Calculated properties

- silica (space group P4₁2₁2), α-cristobalite, uniaxial tension along [110], other stresses relaxed: DFT-r2SCAN elastic modulus E in the small-strain limit 60 GPa